Calculated properties

clean InP(110) surface, reaction Ga(CH3)3(g) → Ga(CH3)2* + CH3* (dissociative adsorption; Ga(CH3)2 goes to the P atom and CH3 to the In atom) at two bonded surface atoms (bare In and bare P), 1.47 nm² cell; transition-state theory on RPBE//r²SCAN+rVV10 (remark: r2SCAN+rVV10 missed its lab check on barriers); base-10 logarithm of the forward reaction rate (s⁻¹ per vacant site) for the gaseous reactant at 1 Torr and 400 °C -2.7; base-10 logarithm of the forward reaction rate (s⁻¹ per vacant site) for the gaseous reactant at 1 Torr and 550 °C -2.1; base-10 logarithm of the forward reaction rate (s⁻¹ per vacant site) for the gaseous reactant at 1 Torr and 700 °C -1.7
amorphous Si3N4 with 4.3 NH2 and 4.3 NH per nm², HfCl4 adsorbed on a full inhibitor layer of acetic acid (bound by AcOH + NH2* → C2H3O2* + NH3; 4.3 per nm²), 1.16 nm² cell; ωB97M-V//r²SCAN+rVV10 (remark: not checked against measurements; one patch of a glass that a learned potential made; the slab has a lower form); non-dissociative adsorption energy (negative if bound) -1.95 eV
a free-standing (010) film of 6 cation layers cut from polar orthorhombic (Pca21) HfO2, polar axis c, with 4 H2O taken up on each face per 26 Å² cell; r²SCAN+rVV10 (remark: not checked against measurements; some molecules are loosely bound and turn easily; sensitive to the arrangement of H); abs(E_vac(top face) − E_vac(bottom face)) 0.00 eV; ionisation energy change ΔIE from the bare film (bulk band-edge reference, two-face average) 0.00 eV
the reaction Co(CH2CHCH2)(CO)2* → Co(CH2CHCH2)(CO)* + CO* on Co(0001); harmonic transition-state theory on RPBE//rev-vdW-DF2 (remark: the saddle has no imaginary mode on a rigid slab); log10(kf/s⁻¹) at 200 °C 10.7; log10(kf/s⁻¹) at 300 °C 11.2; log10(kf/s⁻¹) at 400 °C 11.5; log10 of the backward rate constant in site⁻¹ s⁻¹ at 300 °C and unit coverages 9.1
zinc-blende ZnS in F-43m, tin substituting for zinc, net spin 1 μB at charge +1 and 0 μB at charge 0; HISS; mass-weighted displacement ΔQ between charge states +1 and 0 4.04 amu^½ Å; largest single-atom relaxation between charge states +1 and 0 0.23 Å
gas-phase reaction cyclo[C(CH3)CH2CH2CH2CH] → cyclo[C(CH3)CHCH2CH2CH] + H; a collision-limit estimate on CCSD(T)//PBE0-D3(BJ) with Lindemann falloff (remark: not checked against measurements); log10 of the upper limit to the rate constant in s⁻¹ at 300 °C in 100 Pa of N2 -15.4
Ta in Im-3m, in tension along [110], other stresses relaxed; DFT (r2SCAN) (remark: past the first instability in r2SCAN); stiffness of the softest long-wavelength acoustic mode at a tensile strain of 10% 23.4 GPa; stiffness of the softest long-wavelength acoustic mode at a tensile strain of 12.5% 32.5 GPa; stiffness of the softest long-wavelength acoustic mode at a tensile strain of 20% 10.8 GPa; stiffness of the softest long-wavelength acoustic mode at a tensile strain of 30% -9.2 GPa
reaction Cu(acac)2* → Cu(acac)* + acac* on Al-terminated θ-CuAl2(001) precovered with 21.9 Cu per nm², 1.83 nm² cell, acac: acetylacetonate; optB88-vdW//rev-vdW-DF2 (remark: the same calculation in rev-vdW-DF2 missed its lab check on clean surfaces' barriers; the surface itself rearranges; the layer rearranges into a lower form than its reference; an adsorbed state may be short-lived; it may split as it lands; the barrier may be far too high, as the path may not begin at the reactant's lowest pose; counts from the reactant's rearranged layer; the layer is metastable); activation energy (Ea) relative to the adsorbed reactant state 0.24 eV
conversion of adsorbed Ti(NH2)Br4 to adsorbed Ti(HBr)(NH)Br3 on the N/Ti-terminated TiN(100) surface; r²SCAN+rVV10//rev-vdW-DF2 (remark: this method puts whole depositions too far uphill); ΔrE for separately adsorbed species 1.33 eV
α-cristobalite SiO2(101) with 4.9 single silanols per nm², etch step (*O)3SiF + HF(g) + iPrOH(g) → (*O)2SiF2 + *OH + CH3(CH(CH3)(OH))(g) (HF breaking the Si-O back bond, with iPrOH as the proton's relay), 1.63 nm² cell; RPBE//r²SCAN+rVV10 (remark: r2SCAN+rVV10 missed its lab check on barriers; a better way to the gas may need less; a higher saddle may lie on the way; a lower path may exist); overall energy barrier (largest increase from any state to a subsequent one, including desorption) 1.86 eV
CoSi2 in Fm-3m, interstitial tin atom; DFT (r2SCAN); relaxation volume in a 192-site supercell 21.1 Å^3; distance from the point-defect atom to the closest silicon atom 2.58 Å; Bader net charge of the tin atom forming the defect 0.77 e
the gas-phase dissociative electron attachment e⁻ + RuO2H → Ru(O)H⁻ + O; ωB97M-V//ωB97X-D3(BJ) (remark: not checked against measurements; unsure, as CCSD(T) disagrees; a ground state's spin is unsure); thermodynamic energy threshold E_thr at 0 K 3.50 eV